DFT results

Calculations on Mn3Fe2Co6Ge (Imm2) with PBEsol yield a density of states within about 0.4 eV of the Fermi level of 0.606 states/eV per atom, a spin polarisation near the Fermi level of 35.70 %, a largest spin moment on one atom of 2.962 μB and an energy of mixing from Mn5Co6Ge and Fe5Co6Ge in the Immm structure of 1.435 meV/atom.
With r2SCAN+rVV10, we obtain for a sulfur-on-nitrogen substitution (S_N) (site 1 of 5) in Hf4Cr3C2N5 (R3m, No. 160) (S doping level: 6.67%) (remark: doubtful: the cells may differ in a second way, such as a distortion that only some of them made, so their differences needn't come from the stated change) a density of states within about 0.4 eV of the Fermi level of 0.302 states/eV per atom, a spin polarisation near the Fermi level of 30.07 %, a net spin moment of the cell of 24.08 μB and a largest spin moment on one atom of 2.606 μB.
With r²SCAN, we obtain for Pd2Cu (I4/mmm, No. 139) an energy of formation of -0.1 eV/atom.
With HISS, we obtain for a (100) slab of RuIn3 (Pnma, No. 62) (3.6-Å-thick slab) a work function of 3.4 eV.
Calculations on a (110) slab of TaW4Ir5 (P4/mmm, No. 123) (3.9-Å-thick slab) with r²SCAN yield a computed band gap of 0.0 eV.
Calculations on a neutral vacant arsenic site (Va_As) in ScNi4As2 (P4_2/mnm, No. 136) (pure-element reservoirs, 28-atom supercell) with MACE-MPA-0 (machine-learned potential) yield a defect formation energy of 2.7 eV.
Calculations on a cobalt-on-iron substitution (Co_Fe) in Zr3FeSi3 (C2/m, No. 12) (1 of 6 replaced) with r²SCAN yield a lattice constant a of 9.921 Å, a lattice constant b of 3.858 Å, a lattice constant c of 12.87 Å, a mean distance from the doped site to its 4 nearest neighbours of 2.295 Å and a change in volume per atom of -0.082 %.
Calculations on a (101) slab of HfSb2 (I4/mcm, No. 140) (11.3-Å-thick slab) with r²SCAN yield a surface energy of 1.0 J/m2.